Computed values

η-Ti4Ni2O, S-on-O substitution, 1 in 4
functional: DFT-HSE06
remark: doubtful
substitution energy E_sub: 3.9 eV

tetragonal Zr3Au2In (P4/mmm, no. 123), Hf-on-Zr substitution (next to 4 Au, 4 In and 4 Zr), 1 in 12
functional: DFT-r2SCAN
substitution energy E_sub: 0.3 eV